First-principles data

barium metaniobate (P-31m, trigonal) by r²SCAN → formation energy from the elements -3.1 eV atom⁻¹